Calculated properties

Task: estimate the GGA-PBE result for LuAlLa2O6 (Pm, No. 6).
Answer: mean distance d_avg of the 7 nearest atoms from the Al site 2.212 Å